First-principles data

With N12, we obtain for a (11-20)-oriented surface of ZnV4C2S in P-6m2 (7.5 Å film) a density of states N(E) averaged over approximately EF ± 0.2 eV of 0.874 states/eV per atom.
Calculations on a (11-20) film of BaMgAu2 (about 14 Å thick (on the ordered crystal's own axes), with Ag for the outermost Au) with hybrid DFT (HSE06) yield a density of states N(E) averaged over approximately EF ± 0.2 eV of 0.474 states/eV per atom.
Calculations on a (001)-oriented surface of Sc2SbS in Pnma (13.1 Å film) with vdW-DF-cx yield a density of states N(E) averaged over approximately EF ± 0.2 eV of 0.785 states/eV per atom.
With r²SCAN+rVV10, we obtain for a (11-20)-oriented surface of Cr2Ti2C3N in R-3m (4.4 Å film) a density of states N(E) averaged over approximately EF ± 0.2 eV of 0.636 states/eV per atom.
With HSEsol, we obtain for a (11-20)-oriented surface of Ga4CuNi2Y in R-3m (6.1 Å film) a density of states N(E) averaged over approximately EF ± 0.2 eV of 0.309 states/eV per atom.
Calculations on a (110)-oriented surface of ordered Sr1.5Ca0.5Zn in P4/mmm (5.5 Å film) with DFT-PBEsol (remark: doubtful) yield a density of states N(E) averaged over approximately EF ± 0.2 eV of 0.885 states/eV per atom.
With DFT (r2SCAN), we obtain for a (110)-oriented surface of Fe5TaTi4 in P4/mmm (6.2 Å film) (remark: doubtful) a density of states N(E) averaged over approximately EF ± 0.2 eV of 0.834 states/eV per atom, a degree of spin polarisation around EF of -25.50 % and a largest local spin magnetic moment μ_spin of 2.436 Bohr magnetons.
Calculations on a (001)-oriented surface of PdNb8 in Fmmm (20.6 Å film) with DFT (r2SCAN) yield a density of states N(E) averaged over approximately EF ± 0.2 eV of 1.014 states/eV per atom.
Calculations on a (110)-oriented surface of Cu3SbTe4 in Pmn21 (11.1 Å film) with r²SCAN+D3(BJ)-ATM yield a density of states N(E) averaged over approximately EF ± 0.2 eV of 0.524 states/eV per atom.
With r²SCAN+SOC, we obtain for the (110) surface of Sc2RuBi in P4/mmm (6.9 Å film) (remark: doubtful) a density of states N(E) averaged over approximately EF ± 0.2 eV of 0.737 states/eV per atom.
With hybrid DFT (HSE06), we obtain for a (001)-oriented slab of Ga4Ir2Sc3 (about 14 Å thick (on the ordered crystal's own axes), with Zn for the outermost Ga) a density of states N(E) averaged over approximately EF ± 0.2 eV of 0.448 states/eV per atom.
With r²SCAN+D3(BJ), we obtain for a (100)-oriented surface of V5Si in Cmmm (6.1 Å film) a density of states N(E) averaged over approximately EF ± 0.2 eV of 1.116 states/eV per atom.
With hybrid DFT (HSE06), we obtain for a (010)-oriented surface of Nb2ScO6 in P21/c (7.1 Å film) a density of states N(E) averaged over approximately EF ± 0.2 eV of 0.126 states/eV per atom.
Calculations on a (010)-oriented surface of Ni2PtFe4Mn in Cm (6.8 Å film) with DFT-PBEsol yield a density of states N(E) averaged over approximately EF ± 0.2 eV of 0.980 states/eV per atom, a degree of spin polarisation around EF of -48.63 % and a largest local spin magnetic moment μ_spin of 4.011 Bohr magnetons.
With DFT-PBEsol, we obtain for a (001)-oriented surface of AlCu5Ni6 in Immm (16.0 Å film) a density of states N(E) averaged over approximately EF ± 0.2 eV of 0.943 states/eV per atom.
With DFT (r2SCAN), we obtain for the (110) surface of Hf5C4N in C2/m (12.3 Å film) a density of states N(E) averaged over approximately EF ± 0.2 eV of 0.238 states/eV per atom.